1. Zn2Cd2KAs2P [R-3m, #166]: r2SCAN distance to the next valence band 0.00 eV
2. C18H14FNO2 [P-1, #2]: r²SCAN+rVV10 distance to the next valence band 0.20 eV
3. NaIn(SeO3)2 [Pnma]: r2SCAN distance to the next valence band 0.00 eV
4. Na3SiTe3 [P21/c]: r²SCAN+rVV10 distance to the next valence band 0.00 eV
5. C18H16O3 [P-1, #2]: r²SCAN+rVV10 distance to the next valence band 0.00 eV
6. Mg2AtBr3 [P-3m1]: r²SCAN+rVV10 distance to the next valence band 0.00 eV
7. dicesium disulfide (Cs2S2) [P41212, #92]: r²SCAN+rVV10 distance to the next valence band 0.00 eV
8. MgZrRuSn [F-43m]: r2SCAN distance to the next valence band 0.00 eV
9. PdCs2ICl3 [Amm2, #38]: r²SCAN+rVV10 distance to the next valence band 0.28 eV
10. PmO3H3 [P63/m, #176]: r2SCAN distance to the next valence band 0.61 eV
11. AuAgSr2O4 [C2/m, #12]: r2SCAN distance to the next valence band 0.24 eV
12. C10H17ON [P1, #1]: r²SCAN+rVV10 distance to the next valence band 0.79 eV
13. MgTe [Pm-3n]: r²SCAN+rVV10 distance to the next valence band 0.00 eV
14. Ta3SBr4Cl3 [P3m1, #156]: r²SCAN+rVV10 distance to the next valence band 0.01 eV
15. Cs2SiP2 [Ibam, #72]: r²SCAN+rVV10 distance to the next valence band 0.76 eV
16. SnAlAgS4 [I-4, #82]: r2SCAN distance to the next valence band 0.19 eV
17. Cd(OH)F [P212121]: r2SCAN distance to the next valence band 0.00 eV
18. Sn4CaSe6 [P1, #1]: r²SCAN+rVV10 distance to the next valence band 0.24 eV
19. ordered PbBr1.5Cl0.5 [C2/m, #12]: r²SCAN+rVV10 distance to the next valence band 0.00 eV
20. C6H12PN3S [R3m, #160]: r²SCAN+rVV10 distance to the next valence band 0.00 eV
21. C9H12BrNO3S [P-1, #2]: r²SCAN+rVV10 distance to the next valence band 0.00 eV
22. Np3NaRb2O12 [R-3m, #166]: r2SCAN distance to the next valence band 0.15 eV
23. AlKP4O12 [C2/m, #12]: r2SCAN distance to the next valence band 0.04 eV
24. calcium selenate (CaSeO4) [P6422, #181]: r2SCAN distance to the next valence band 0.10 eV
25. AuInGeSe3 [Cmcm]: r2SCAN distance to the next valence band 0.35 eV
26. Cd2Rb2O3 [P21/c, #14]: r2SCAN distance to the next valence band 0.02 eV
27. LaP3O9 [Cc]: r2SCAN distance to the next valence band 0.00 eV
28. CuRb2Cs3Sb2 [R-3m, #166]: r²SCAN+rVV10 distance to the next valence band 0.30 eV
29. AlIrMnTa [F-43m, #216]: r2SCAN distance to the next valence band 0.00 eV
30. C12H14N2O10U [P-1, #2]: r²SCAN+rVV10 distance to the next valence band 0.00 eV
31. BaZn2B2O6 [P212121, #19]: r2SCAN distance to the next valence band 0.00 eV
32. ScTl2RbF6 [P21/c, #14]: r2SCAN distance to the next valence band 0.00 eV